[r2SCAN+rVV10//rev-vdW-DF2] the reaction CH2N* → CH2* + N* on Si-terminated ZrSi2(021) (axes c < a < b) (remark: the same calculation in rev-vdW-DF2 missed its lab check): activation energy from the adsorbed reactant = 0.83 eV
[optB88-vdW//rev-vdW-DF2] surface reaction CF2CO_ads → CFCO_ads + F_ads on single-crystal Ru(0001) (remark: the same calculation in rev-vdW-DF2 missed its lab check): activation energy from the adsorbed reactant = 0.35 eV, E_TS − E(gas-phase reactant) = -2.87 eV
[optB88-vdW//rev-vdW-DF2] surface reaction N(CH3)3_ads → CH3N(CH2)CH3_ads + H_ads on single-crystal Cu(111) (remark: the same calculation in rev-vdW-DF2 missed its lab check): activation energy from the adsorbed reactant = 1.19 eV, E_TS − E(gas-phase reactant) = 0.27 eV
[optB88-vdW//rev-vdW-DF2] the reaction Ti(N(CH3)2)(NH3)* → Ti(N(CH3)2)* + NH3* on N/Ti-terminated TiN(100) (remark: the same calculation in rev-vdW-DF2 missed its lab check): activation energy from the adsorbed reactant = 0.93 eV
[r2SCAN+rVV10//rev-vdW-DF2] the reaction Ti(CH3CH(CH3)O)3(CH3C(CH3)O)* → Ti(CH3CH(CH3)O)3* + CH3C(CH3)O* on Al-terminated Al3Ti(110) (remark: the same calculation in rev-vdW-DF2 missed its lab check): activation energy from the adsorbed reactant = 1.14 eV
[r2SCAN+rVV10//rev-vdW-DF2] reaction Co(iPr-amd)* → Co* + iPr-amd* on Co/Si-terminated CoSi2(110), iPr-amd: N,N'-diisopropylacetamidinate (remark: the same calculation in rev-vdW-DF2 missed its lab check): activation energy from the adsorbed reactant = 0.37 eV
[optB88-vdW//rev-vdW-DF2] surface reaction CHCHCCHCHC_ads → CCHCHCCHC_ads + H_ads on single-crystal Ni(111) (remark: the same calculation in rev-vdW-DF2 missed its lab check): activation energy from the adsorbed reactant = 0.63 eV
[RPBE//rev-vdW-DF2] Mo(NH2)(CO)* → Mo(NH2)* + CO* on the Mo/N-terminated β-Mo2N(001) surface: activation energy from the adsorbed reactant = 0.57 eV
[r2SCAN+rVV10//rev-vdW-DF2] reaction Rh(Me-amd)(CO)2* → Rh(Me-amd)(CO)* + CO* on Si-terminated MnP-type RhSi(011) (axes b < a < c), Me-amd: N,N'-dimethylacetamidinate (remark: the same calculation in rev-vdW-DF2 missed its lab check; the saddle has no imaginary mode on a rigid slab): activation energy from the adsorbed reactant = 0.89 eV, E_TS − E(gas-phase reactant) = -3.11 eV
[optB88-vdW//rev-vdW-DF2] the reaction C2* → 2 C* on Si-terminated IrSi(011) (axes b < a < c) (remark: the same calculation in rev-vdW-DF2 missed its lab check; a lower path, on which other bonds change too, may exist): activation energy from the adsorbed reactant = 2.48 eV
[r2SCAN+rVV10//rev-vdW-DF2] surface reaction MoO(CH3)Cl_ads → MoO(CH3)_ads + Cl_ads on single-crystal Mo(110) (remark: the same calculation in rev-vdW-DF2 missed its lab check): activation energy from the adsorbed reactant = 0.22 eV
[r2SCAN+rVV10//rev-vdW-DF2] reaction hfac* → CHC(CF3)O* + CF3CO* on Ir(211), hfac: hexafluoroacetylacetonate (remark: the same calculation in rev-vdW-DF2 missed its lab check): activation energy from the adsorbed reactant = 0.65 eV
[rev-vdW-DF2] cleavage of adsorbed SiH2CH3 into adsorbed SiHCH3 and one H adatom on the Si-terminated (021) face of TiSi2 in the C49 structure (lattice constants ordered a < c < b) (remark: this method missed its lab check): activation energy from the adsorbed reactant = 0.38 eV
[RPBE//rev-vdW-DF2] *SiFN(CH3)2 → *SiN(CH3)2 + *F on NiSi2(111) (Si-terminated): activation energy from the adsorbed reactant = 0.63 eV
[optB88-vdW//rev-vdW-DF2] the reaction SiH3SiH2SiH2* → SiH3SiH2* + SiH2* on Ni/Si-terminated NiSi(111) (remark: the same calculation in rev-vdW-DF2 missed its lab check; the surface itself rearranges): activation energy from the adsorbed reactant = 0.59 eV
[optB88-vdW//rev-vdW-DF2] decomposition of chemisorbed or physisorbed CH3CH to surface-bound CH3C and H on Al/Co-terminated CoAl(110) (remark: the same calculation in rev-vdW-DF2 missed its lab check): activation energy from the adsorbed reactant = 0.01 eV
[r2SCAN+rVV10//rev-vdW-DF2] reaction Pt(CH3C(O)CHC(CH2)O)(acac)* → Pt(acac)* + CH3C(O)CHC(CH2)O* on Si-terminated PtSi(011) (axes b < a < c), acac: acetylacetonate (remark: the same calculation in rev-vdW-DF2 missed its lab check; the barrier may be far too high, as the path may not begin at the reactant's lowest pose): activation energy from the adsorbed reactant = 0.52 eV
[optB88-vdW//rev-vdW-DF2] the reaction PF2* → PF* + F* on Ni-terminated δ-Ni2Si(100) (axes b < a < c) (remark: the same calculation in rev-vdW-DF2 missed its lab check): activation energy from the adsorbed reactant = 0.93 eV
[optB88-vdW//rev-vdW-DF2] SiI2OH_ads → SiI2_ads + OH_ads step on the Ru/Si-terminated surface of CsCl-type RuSi(110) (remark: the same calculation in rev-vdW-DF2 missed its lab check): activation energy from the adsorbed reactant = 1.10 eV
[rev-vdW-DF2] formation of adsorbed Cp and SiH3 from adsorbed cyclo[CH(SiH3)CHCHCHCH] on silicon-terminated hexagonal MoSi2(10-11) (remark: this method missed its lab check; the surface itself rearranges): activation energy from the adsorbed reactant = 1.47 eV, E_TS − E(gas-phase reactant) = 0.28 eV
[rev-vdW-DF2] Co(CO)2* → Co(CO)* + CO* on Co(0001) (remark: this method missed its lab check): activation energy from the adsorbed reactant = 0.28 eV
[RPBE//rev-vdW-DF2] reaction AlH2(Cp)* → AlH(Cp)* + H* on Al-terminated Al3Ta(110) (remark: the top lies below the separated reactants or products): activation energy from the adsorbed reactant = 0.68 eV, E_TS − E(gas-phase reactant) = -0.88 eV
[RPBE//rev-vdW-DF2] decomposition of adsorbed TaCl5 to adsorbed TaCl4 and adsorbed Cl on the nitrogen-terminated (10-11) face of ε-TaN (remark: it probably has a faster way to split; the top lies below the separated reactants or products): activation energy from the adsorbed reactant = -0.07 eV, E_TS − E(gas-phase reactant) = -2.28 eV
[r2SCAN+rVV10//rev-vdW-DF2] decomposition of surface-bound CH3CH2OH to surface-bound CH3CH2O and H on Rh(111) with 9.9 coadsorbed CO per nm², periodic surface cell of 1.01 square nanometres (remark: the same calculation in rev-vdW-DF2 missed its lab check on clean surfaces' barriers; the slab's lower magnetic state isn't used): activation energy from the adsorbed reactant = 1.44 eV, reverse activation barrier from the separately adsorbed products = 1.07 eV, E_TS − E(gas-phase reactant) = 0.41 eV, TS energy shift, covered minus clean surface, gas-referenced = 0.52 eV
[rev-vdW-DF2] *CH3O → *CH3 + *O on TaSi2(10-12) (Si-terminated) (remark: this method missed its lab check; a structure isn't fully relaxed; the surface itself rearranges): activation energy from the adsorbed reactant = 1.29 eV
[rev-vdW-DF2] decomposition of chemisorbed or physisorbed CH3C(CH)NCHCHNC(CH2)CH3 to surface-bound CH3C(CH)NCHCHNC(CH)CH3 and H on Al/Ni-terminated NiAl(110) (remark: this method missed its lab check): activation energy from the adsorbed reactant = 0.39 eV
[RPBE//rev-vdW-DF2] decomposition of adsorbed Ru(CH3C(CH2)CH3)Cl3 into adsorbed RuCl3 and adsorbed CH3C(CH2)CH3 on the Al-terminated (100) surface of RuAl (remark: only an estimate, as no saddle converged): activation energy from the adsorbed reactant = 0.74 eV